{"compound": "V_Ga near the interface of SiO₂ on the polar faces of GaN", "system": "1.2 Å into the GaN from interface 2 (N-face (0001̄) GaN against SiO₂), site bonded to 4 N", "method": "r2SCAN", "remark": "one site in one model; a metastable level in HSE06; the defect moves or rebonds away from this site; the same calculation in HSE06 missed its lab check", "thermodynamic charge transition level ε(-1/-2) referenced to the GaN valence band maximum [eV]": 1.35}
{"compound": "an N vacancy near the interface of Si3N4 on GaN(1-100)", "system": "5.2 Å into the amorphous Si3N4 from interface 2, at a site bonded to 3 Si", "method": "r2SCAN", "remark": "one site in one model; its rebonding leaves an atom further out short of a bond; the same calculation in HSE06 missed its lab check", "thermodynamic charge transition level ε(+3/+1) referenced to the GaN valence band maximum [eV]": 1.95}
{"compound": "O vacancy with added NH near the interface of Al2SiO5 on GaN(0001)", "system": "amorphous Al₂SiO₅ on GaN(0001) (Ga face), interface no. 1, 0.8 Å from the interface into the Al₂SiO₅", "method": "HSE06", "remark": "one site in one model; a metastable level; this method missed its lab check", "thermodynamic charge transition level ε(+2/+1) referenced to the GaN valence band maximum [eV]": 1.58, "thermodynamic charge transition level ε(+1/0) referenced to the GaN valence band maximum [eV]": 0.72}
{"compound": "V_Al near the Al₀.₂₅Ga₀.₇₅N/GaN(0001) interface, with the Al₀.₂₅Ga₀.₇₅N pseudomorphic", "system": "depth 1.6 Å in Al₀.₂₅Ga₀.₇₅N from interface 1, GaN Ga-face (0001) contacting Al₀.₂₅Ga₀.₇₅N, bonded to 4 N", "method": "TASK", "remark": "one site in one model; one charge is only metastable; the defect moves or rebonds away from this site; the same calculation in HSE06 missed its lab check", "thermodynamic charge transition level ε(+4/+3) referenced to the GaN valence band maximum [eV]": -0.50}